Computed values

Task: estimate the DFT (PBEsol) result for Co3Si (P63/mmc).
Answer: magnetic moment 0.00 μ_B/atom

Task: estimate the r²SCAN+rVV10 result for Al1 Ga3 Sb4 (P-43m, #215).
Answer: magnetic moment 0.00 μ_B/atom

Q: What does r²SCAN+U give for O5 P1 W1 (C2/c, #15)?
A: The crystallographic density D<sub>x</sub> is 5.67 g cm⁻³ and the energy above the convex hull of competing phases is 15 meV atom⁻¹.

Q: What does r2SCAN meta-GGA give for the (010) surface plane of Be2 Mg1 Se3 (Cmc2<sub>1</sub>, #36)?
A: The surface energy per unit area is 0.47 J/m².

Task: estimate the r2SCAN meta-GGA result for Mo2 Os1 Ta3 (P-3m1, #164).
Answer: bulk modulus B<sub>0</sub> 265 GPa

Q: What does r2SCAN meta-GGA give for C1 Ti1 Zr1 (C2/m, #12)?
A: The G is 67 GPa and the Young modulus is 171 GPa.

Task: estimate the r²SCAN+U result for Cu1 Fe1 O3 (R-3, #148).
Answer: magnetic moment 0.60 μ_B/atom

Task: estimate the r2SCAN meta-GGA result for the (10-1) surface plane of monoclinic LiYO<sub>2</sub> (P2<sub>1</sub>/c, #14).
Answer: IP 5.26 eV